| formula | symmetry | case | method | result |
|---|---|---|---|---|
| LiNbSiO₅ | Pnma | - | r²SCAN | E_form -2.9 eV/atom |
| lithium tantalum nitride LiTaN₂ | I-42d | - | r²SCAN | average volume per atom 13 Å^3/atom |
| beryllium gallium oxide BeGa₂O₄ | Pnma | - | r²SCAN | theoretical density 5.59 g/cm3; energy relative to the most stable decomposition products 7 meV/atom; cohesive energy (E_coh) 5.31 eV/atom |
| SrLaAlSiO₆ | F-43m | - | HSE06 | net magnetic moment μ 0.0 Bohr magnetons per atom |
| niobium technetium sulfide Nb₂TcS | P2₁/m | treated as non-magnetic | r²SCAN | theoretical density 7.88 g/cm3; cohesive energy (E_coh) 6.14 eV/atom; density of states at the Fermi level 0.512 per eV per atom |
| MnIrSn | F-43m | - | r²SCAN | G 46 GPa; E-modulus 124 GPa |
| lanthanum gallium titanium oxide La₅GaTi₄O₁₇ | Pnnm | - | r²SCAN | theoretical Kane energy parameter of the lowest vertical band-to-band transition 0.08 eV |
| NiBe5 | F-43m | - | r²SCAN | theoretical density 3.57 g/cm3; energy relative to the most stable decomposition products -8 meV/atom; cohesive energy (E_coh) 4.19 eV/atom; density of states at the Fermi level 0.17 per eV per atom |